Relaxed structures from a DFT study of Mn on Ga's site at the perfect basal screw dislocation in GaN (P63mc)

They can include metastable forms and reference structures, such as a clean host or a free molecule. Learned potentials proposed many of the starting structures, and made any amorphous part.

The defect in the dipole's cell (Ga287MnN288, charge +1, net moment 3 μB), relaxed in r2SCAN:
576
Lattice="16.6421 -15.5336 1.5917 16.5744 15.5336 -1.592 0 0 12.7345" pbc="T T T"
N 23.27 7.443 -0.685
Ga 10.366 8.078 -0.629
N 12.207 7.452 -0.474
Ga 21.432 8.094 -0.515
N 21.436 10.044 -0.494
Ga 12.209 10.664 -0.487
N 21.431 4.878 -0.408
Ga 12.221 5.499 -0.417
N 17.74 7.459 -0.407
Ga 15.899 8.091 -0.399
N 15.9 10.042 -0.4
Ga 17.74 10.68 -0.395
Ga 21.395 2.934 -0.253
N 15.907 4.866 -0.314
Ga 17.742 5.509 -0.324
N 17.732 12.631 -0.319
Ga 15.896 13.264 -0.294
N 12.205 2.264 -0.185
N 17.728 2.275 -0.138
Ga 15.893 2.916 -0.147
N 15.93 -0.318 0.135
Ga 17.756 0.328 0.109
N 21.443 -0.323 0.192
Ga 12.24 0.318 0.18
Ga 23.224 0.366 0.202
N 3.859 2.275 0.21
Ga 29.747 2.912 0.195
N 17.768 -2.903 0.322
Ga 15.928 -2.268 0.298
N 12.245 -2.918 0.39
Ga 21.457 -2.278 0.414
N 10.43 -0.323 0.378
N 26 2.23 0.354
Ga 10.412 -2.267 0.533
N 23.298 -2.891 0.625
Ga 7.61 2.904 0.562
N 7.612 4.855 0.612
Ga 26.051 5.484 0.636
N 10.403 -5.501 0.656
Ga 23.305 -4.855 0.652
N 27.011 -5.499 0.937
Ga 6.701 -4.847 0.94
Ga 24.203 8.084 0.886
N 6.69 -2.893 0.966
Ga 24.215 2.903 1.027
N 24.221 4.845 0.982
Ga 9.443 5.49 0.965
N 9.43 7.446 0.951
Ga 27.007 -2.303 1.052
N 20.503 7.46 1.092
Ga 13.135 8.087 1.125
N 13.136 10.041 1.112
Ga 20.506 10.68 1.115
N 28.844 -2.912 1.208
Ga 4.854 -2.27 1.177
N 9.393 2.25 1.243
N 13.148 4.861 1.198
Ga 20.503 5.514 1.188
N 14.975 7.456 1.193
Ga 18.663 8.095 1.178
N 18.665 10.045 1.188
Ga 14.977 10.674 1.193
N 26.991 -0.338 1.26
Ga 6.644 0.351 1.319
N 18.669 4.871 1.273
Ga 14.983 5.504 1.264
N 14.97 12.626 1.282
Ga 18.659 13.267 1.28
N 4.837 -0.319 1.393
Ga 28.842 0.32 1.444
N 20.478 2.274 1.382
Ga 13.136 2.913 1.397
Ga 18.648 2.922 1.431
N 32.53 -0.319 1.462
Ga 1.148 0.328 1.484
N 14.97 2.271 1.459
N 14.999 -13.266 1.728
N 18.693 -0.316 1.726
Ga 15 0.323 1.709
Ga 20.513 0.34 1.737
Ga 18.679 -12.612 1.755
N 13.177 -0.322 1.787
N 28.818 2.256 1.781
Ga 4.794 2.926 1.842
N 18.696 -10.662 1.914
Ga 15.014 -10.03 1.925
N 15.008 -2.909 1.906
Ga 18.69 -2.268 1.905
Ga 26.998 2.88 1.937
N 13.176 -10.679 1.993
Ga 20.534 -10.021 2
N 15.006 -8.082 1.995
Ga 18.693 -7.439 2.009
N 18.696 -5.488 1.998
Ga 15.007 -4.858 1.994
N 20.531 -2.901 2.008
Ga 13.169 -2.271 1.954
N 24.367 -0.316 2.003
Ga 9.445 0.32 1.96
N 6.59 2.244 2.026
N 20.533 -8.071 2.095
Ga 13.166 -7.449 2.064
N 13.169 -5.501 2.077
Ga 20.535 -4.857 2.07
N 9.466 -8.101 2.24
N 9.463 -2.906 2.167
Ga 24.25 -2.282 2.224
N 26.987 4.818 2.192
Ga 6.663 5.489 2.194
Ga 24.233 -7.453 2.3
N 24.239 -5.494 2.267
Ga 9.471 -4.855 2.26
N 7.635 -5.496 2.51
Ga 26.078 -4.877 2.519
Ga 7.64 -2.255 2.547
N 23.272 7.435 2.5
N 26.067 -2.921 2.606
N 10.389 4.853 2.597
Ga 23.276 5.484 2.585
Ga 10.366 8.08 2.558
N 12.207 7.453 2.709
Ga 21.434 8.091 2.669
N 21.438 10.042 2.69
Ga 12.208 10.671 2.697
N 3.921 -2.902 2.768
Ga 29.781 -2.272 2.826
N 7.687 -0.311 2.759
Mn 26.041 0.322 2.836
N 23.219 2.237 2.758
Ga 10.378 2.908 2.832
N 21.437 4.871 2.778
Ga 12.221 5.5 2.766
N 17.74 7.458 2.776
Ga 15.899 8.091 2.785
N 15.9 10.042 2.783
Ga 17.741 10.68 2.788
Ga 21.408 2.924 2.934
N 15.907 4.866 2.869
Ga 17.742 5.508 2.859
N 17.733 12.631 2.864
Ga 15.898 13.265 2.89
N 29.781 -0.322 3.005
Ga 3.901 0.339 3.033
N 12.205 2.264 2.998
N 17.728 2.274 3.043
Ga 15.893 2.916 3.036
N 2.075 -0.316 3.05
Ga 31.615 0.324 3.072
N 17.755 -13.26 3.324
Ga 15.927 -12.617 3.334
N 15.932 -0.318 3.317
Ga 17.758 0.328 3.291
N 21.481 -0.321 3.367
Ga 12.24 0.318 3.363
Ga 23.284 0.347 3.449
N 3.86 2.275 3.393
Ga 29.751 2.921 3.384
N 15.936 -10.67 3.502
Ga 17.774 -10.025 3.511
N 17.769 -2.903 3.505
Ga 15.928 -2.268 3.481
N 21.462 -10.656 3.593
Ga 12.25 -10.04 3.607
N 17.769 -8.075 3.594
Ga 15.93 -7.442 3.585
N 15.932 -5.493 3.587
Ga 17.77 -4.854 3.581
N 12.245 -2.918 3.573
Ga 21.463 -2.277 3.597
N 10.43 -0.323 3.561
N 26.042 2.171 3.564
N 12.235 -8.092 3.663
Ga 21.464 -7.443 3.701
N 21.47 -5.487 3.679
Ga 12.243 -4.864 3.673
Ga 10.412 -2.267 3.716
Ga 7.61 2.904 3.746
Ga 10.398 -7.449 3.815
N 10.403 -5.501 3.839
Ga 23.307 -4.853 3.838
N 23.303 -2.889 3.808
N 7.613 4.855 3.795
Ga 26.055 5.49 3.82
N 23.302 -8.088 3.872
N 27.012 -5.497 4.124
Ga 6.701 -4.847 4.123
N 6.69 -2.894 4.15
Ga 9.443 5.49 4.148
N 9.43 7.445 4.134
Ga 24.203 8.087 4.069
Ga 27.011 -2.271 4.221
N 24.232 4.83 4.169
Ga 24.189 2.89 4.258
N 20.503 7.459 4.274
Ga 13.135 8.088 4.307
N 13.136 10.041 4.292
Ga 20.506 10.679 4.298
N 28.842 -2.902 4.388
Ga 4.854 -2.27 4.36
N 27.036 -0.28 4.373
N 9.393 2.25 4.426
N 13.148 4.861 4.381
Ga 14.983 5.503 4.447
Ga 20.502 5.512 4.369
N 14.975 7.455 4.376
Ga 18.663 8.095 4.361
N 18.665 10.045 4.371
Ga 14.977 10.675 4.376
Ga 6.644 0.351 4.503
N 18.669 4.87 4.456
N 14.971 12.626 4.464
Ga 18.659 13.267 4.464
N 4.837 -0.319 4.577
N 32.535 -0.318 4.646
Ga 28.875 0.342 4.609
N 14.97 2.271 4.641
N 20.477 2.27 4.562
Ga 13.136 2.913 4.58
Ga 18.648 2.92 4.612
Ga 1.151 0.329 4.668
N 15.001 -13.263 4.913
Ga 18.68 -12.612 4.938
N 18.699 -0.316 4.903
Ga 15 0.322 4.891
Ga 20.522 0.335 4.915
N 13.177 -0.322 4.97
N 28.817 2.271 4.969
Ga 4.795 2.926 5.025
N 18.696 -10.661 5.097
Ga 15.018 -10.028 5.107
N 15.008 -2.909 5.089
Ga 13.169 -2.271 5.138
Ga 18.692 -2.268 5.087
Ga 9.445 0.32 5.144
N 13.179 -10.673 5.175
Ga 20.534 -10.021 5.183
N 15.007 -8.08 5.177
Ga 13.167 -7.447 5.246
Ga 18.693 -7.439 5.192
N 18.697 -5.488 5.181
Ga 15.007 -4.858 5.177
N 20.533 -2.901 5.189
N 24.317 -0.306 5.195
N 6.59 2.244 5.209
Ga 26.999 2.922 5.161
N 20.533 -8.071 5.278
N 13.17 -5.5 5.259
Ga 20.536 -4.857 5.254
N 9.465 -8.097 5.421
Ga 9.472 -4.854 5.443
N 9.463 -2.906 5.35
Ga 24.249 -2.258 5.412
N 26.999 4.853 5.372
Ga 6.663 5.49 5.376
Ga 24.236 -7.448 5.484
N 24.245 -5.487 5.451
N 7.635 -5.495 5.693
Ga 26.081 -4.853 5.7
Ga 7.64 -2.254 5.731
N 23.271 7.438 5.68
Ga 10.365 8.084 5.739
N 26.077 -2.888 5.784
N 10.389 4.853 5.78
Ga 23.272 5.489 5.774
N 7.687 -0.311 5.942
N 23.198 2.239 5.944
Ga 12.22 5.501 5.949
N 12.206 7.454 5.891
Ga 21.432 8.092 5.851
N 21.437 10.043 5.873
Ga 12.211 10.668 5.881
N 3.921 -2.902 5.952
Ga 29.779 -2.272 6.01
Ga 26.049 0.34 6.028
Ga 10.378 2.908 6.016
N 21.433 4.873 5.96
Ga 17.741 5.508 6.041
N 17.739 7.458 5.959
Ga 15.899 8.091 5.968
N 15.9 10.042 5.966
Ga 17.74 10.68 5.971
N 17.733 12.631 6.047
Ga 21.395 2.926 6.12
N 15.907 4.865 6.052
Ga 15.896 13.264 6.073
N 2.076 -0.316 6.235
N 29.781 -0.321 6.181
Ga 3.902 0.34 6.218
N 12.205 2.264 6.182
N 17.727 2.273 6.225
Ga 15.893 2.915 6.218
Ga 31.615 0.323 6.256
N 17.757 -13.259 6.508
Ga 15.929 -12.616 6.519
N 15.932 -0.318 6.499
Ga 12.24 0.318 6.546
Ga 17.76 0.327 6.471
N 21.452 -0.322 6.56
Ga 23.252 0.345 6.634
N 3.86 2.275 6.577
Ga 29.753 2.92 6.575
N 15.937 -10.668 6.686
Ga 17.774 -10.024 6.695
N 17.769 -2.903 6.687
Ga 15.929 -2.268 6.664
N 10.43 -0.323 6.744
N 25.998 2.253 6.728
N 21.463 -10.656 6.776
Ga 12.259 -10.028 6.793
N 12.24 -8.083 6.846
N 17.77 -8.075 6.777
Ga 15.93 -7.441 6.769
N 15.932 -5.492 6.77
Ga 17.77 -4.854 6.764
N 12.245 -2.918 6.756
Ga 21.46 -2.275 6.782
Ga 21.464 -7.443 6.884
N 21.47 -5.488 6.862
Ga 12.243 -4.864 6.857
Ga 10.413 -2.267 6.9
Ga 7.61 2.904 6.929
Ga 10.4 -7.448 6.999
N 10.403 -5.5 7.022
Ga 23.307 -4.851 7.021
N 23.301 -2.891 6.99
N 7.613 4.855 6.978
Ga 26.051 5.496 7.007
N 23.302 -8.087 7.054
N 27.011 -5.492 7.304
Ga 6.701 -4.846 7.307
N 6.69 -2.893 7.333
Ga 9.443 5.49 7.331
N 9.431 7.445 7.316
Ga 24.202 8.088 7.252
Ga 27.025 -2.27 7.428
Ga 24.212 2.908 7.412
N 24.222 4.852 7.354
Ga 4.854 -2.27 7.544
N 20.502 7.461 7.457
Ga 13.136 8.085 7.491
Ga 18.662 8.096 7.544
N 13.138 10.036 7.477
Ga 20.505 10.68 7.481
N 28.854 -2.916 7.573
N 27.043 -0.323 7.585
N 9.393 2.249 7.61
N 13.148 4.861 7.565
N 18.666 4.871 7.639
Ga 14.983 5.503 7.631
Ga 20.5 5.515 7.554
N 14.976 7.454 7.56
N 18.664 10.045 7.555
Ga 14.977 10.674 7.56
N 14.973 12.624 7.649
Ga 18.657 13.267 7.648
Ga 6.644 0.351 7.687
N 20.469 2.273 7.748
N 4.836 -0.319 7.761
N 32.533 -0.319 7.83
Ga 28.854 0.321 7.791
N 14.97 2.271 7.825
Ga 13.136 2.913 7.764
Ga 18.643 2.922 7.797
Ga 1.149 0.328 7.852
N 15.003 -13.264 8.096
Ga 18.681 -12.612 8.122
N 18.686 -0.317 8.09
Ga 15.001 0.322 8.073
Ga 20.505 0.337 8.1
N 28.811 2.264 8.15
N 13.177 -0.322 8.153
Ga 4.794 2.926 8.209
N 18.696 -10.661 8.281
Ga 15.019 -10.027 8.292
N 15.009 -2.908 8.272
Ga 13.17 -2.271 8.321
Ga 18.69 -2.268 8.271
Ga 9.445 0.32 8.327
Ga 26.989 2.913 8.325
N 13.181 -10.672 8.36
Ga 20.534 -10.021 8.367
N 15.008 -8.079 8.361
Ga 13.169 -7.444 8.431
Ga 18.693 -7.439 8.376
N 13.17 -5.498 8.443
N 18.696 -5.488 8.365
Ga 15.008 -4.857 8.36
Ga 20.535 -4.857 8.437
N 20.53 -2.902 8.373
N 24.302 -0.313 8.371
N 6.59 2.244 8.393
N 20.533 -8.072 8.461
N 9.463 -2.906 8.534
N 9.465 -8.091 8.605
N 24.242 -5.492 8.634
Ga 9.472 -4.854 8.627
Ga 24.248 -2.26 8.593
N 26.996 4.851 8.555
Ga 6.662 5.488 8.56
Ga 24.235 -7.45 8.667
N 7.634 -5.494 8.876
Ga 26.079 -4.859 8.884
Ga 7.64 -2.255 8.915
N 23.269 7.445 8.866
Ga 10.366 8.08 8.922
N 26.071 -2.904 8.975
N 10.389 4.853 8.963
Ga 23.269 5.496 8.954
Ga 21.431 8.095 9.035
N 3.92 -2.901 9.135
N 7.687 -0.311 9.126
N 23.196 2.245 9.114
N 21.43 4.877 9.144
Ga 12.22 5.499 9.133
N 12.207 7.452 9.076
N 17.739 7.459 9.143
N 21.436 10.045 9.057
Ga 12.21 10.665 9.063
Ga 29.78 -2.275 9.193
Ga 26.052 0.318 9.191
Ga 10.378 2.908 9.199
N 15.906 4.865 9.236
Ga 17.74 5.509 9.225
Ga 15.899 8.091 9.152
N 15.899 10.042 9.151
Ga 17.739 10.68 9.155
N 17.731 12.631 9.232
Ga 21.397 2.93 9.3
Ga 15.894 13.264 9.258
N 2.072 -0.316 9.421
N 29.781 -0.324 9.367
Ga 3.9 0.339 9.402
Ga 31.608 0.322 9.439
N 12.206 2.264 9.366
N 17.725 2.274 9.41
Ga 15.891 2.916 9.403
N 17.757 -13.26 9.692
Ga 15.929 -12.617 9.704
N 15.928 -0.318 9.684
N 21.444 -0.321 9.743
Ga 12.241 0.318 9.73
Ga 17.753 0.328 9.656
Ga 15.928 -2.268 9.848
Ga 23.243 0.353 9.794
N 3.859 2.275 9.761
Ga 29.747 2.915 9.751
N 15.937 -10.669 9.87
Ga 17.774 -10.025 9.879
Ga 17.77 -4.854 9.948
N 12.246 -2.917 9.94
N 17.768 -2.903 9.871
N 10.43 -0.323 9.928
N 25.999 2.243 9.907
N 21.462 -10.656 9.96
Ga 12.255 -10.029 9.976
N 12.239 -8.083 10.03
N 17.77 -8.075 9.961
Ga 15.931 -7.441 9.953
N 15.932 -5.492 9.954
N 21.467 -5.489 10.045
Ga 12.243 -4.863 10.041
Ga 21.458 -2.274 9.964
Ga 21.463 -7.444 10.068
Ga 10.413 -2.267 10.084
Ga 7.609 2.904 10.113
N 23.301 -8.089 10.237
Ga 10.4 -7.447 10.183
N 10.403 -5.498 10.206
Ga 23.305 -4.853 10.202
N 23.296 -2.894 10.173
N 7.612 4.854 10.162
Ga 26.051 5.495 10.187
Ga 24.202 8.089 10.436
N 27.012 -5.498 10.488
Ga 6.7 -4.846 10.49
N 6.69 -2.893 10.517
N 24.221 4.853 10.534
Ga 9.443 5.489 10.515
N 9.43 7.444 10.5
Ga 27.021 -2.275 10.609
Ga 24.217 2.91 10.575
N 20.502 7.462 10.642
Ga 4.854 -2.27 10.728
N 13.148 4.861 10.749
Ga 20.499 5.516 10.736
N 14.976 7.454 10.744
Ga 13.136 8.085 10.675
Ga 18.661 8.096 10.728
N 13.137 10.037 10.662
N 18.664 10.046 10.738
Ga 14.976 10.674 10.744
Ga 20.505 10.681 10.666
N 28.851 -2.919 10.757
N 27.036 -0.328 10.78
N 9.393 2.25 10.794
N 18.665 4.872 10.823
Ga 14.983 5.503 10.815
N 14.968 12.626 10.834
Ga 18.658 13.267 10.831
N 4.836 -0.319 10.944
Ga 6.644 0.351 10.87
N 20.469 2.275 10.931
Ga 13.136 2.913 10.948
N 32.524 -0.319 11.019
Ga 1.144 0.328 11.038
Ga 28.847 0.319 10.97
N 14.97 2.271 11.01
Ga 18.642 2.923 10.98
N 15.001 -13.264 11.279
Ga 18.68 -12.612 11.306
N 13.177 -0.322 11.338
N 18.684 -0.317 11.275
Ga 15 0.323 11.259
Ga 20.499 0.341 11.28
N 28.811 2.26 11.332
Ga 4.794 2.926 11.393
N 13.179 -10.675 11.543
N 18.696 -10.662 11.465
Ga 15.016 -10.029 11.476
N 15.007 -8.081 11.545
N 18.696 -5.488 11.549
Ga 15.008 -4.858 11.545
N 15.008 -2.909 11.456
Ga 13.169 -2.271 11.505
Ga 18.688 -2.268 11.455
N 24.296 -0.318 11.547
Ga 9.445 0.32 11.511
Ga 26.988 2.907 11.496
Ga 20.534 -10.022 11.551
N 20.532 -8.072 11.646
Ga 13.168 -7.445 11.615
Ga 18.693 -7.439 11.56
N 13.17 -5.499 11.628
Ga 20.535 -4.857 11.62
N 20.529 -2.902 11.557
N 6.59 2.244 11.577
N 9.463 -2.906 11.718
N 26.994 4.845 11.738
Ga 6.662 5.488 11.744
N 9.464 -8.091 11.789
N 24.239 -5.493 11.817
Ga 9.472 -4.854 11.811
Ga 24.242 -2.265 11.772
Ga 24.234 -7.452 11.85
N 7.634 -5.493 12.06
Ga 26.077 -4.867 12.066
Ga 7.64 -2.255 12.098
N 10.389 4.853 12.147
Ga 23.271 5.493 12.135
N 26.065 -2.91 12.157
N 3.921 -2.901 12.319
N 7.687 -0.311 12.31
N 23.197 2.25 12.294
Ga 29.774 -2.276 12.376
Ga 26.031 0.317 12.359
Ga 10.378 2.908 12.383
N 2.074 -0.316 12.602
N 29.755 -0.324 12.564
Ga 3.9 0.339 12.585
Ga 31.598 0.321 12.628
N 17.755 -13.26 12.876
Ga 15.927 -12.619 12.886
N 15.936 -10.67 13.054
N 21.462 -10.656 13.144
Ga 17.773 -10.025 13.063
N 17.769 -8.076 13.145
Ga 15.93 -7.442 13.137
N 15.932 -5.493 13.138
Ga 17.77 -4.854 13.132
Ga 12.253 -10.033 13.158
N 12.238 -8.086 13.214
N 21.468 -5.488 13.229
Ga 12.243 -4.865 13.225
Ga 21.463 -7.444 13.252
N 23.301 -8.089 13.421
Ga 10.399 -7.45 13.367
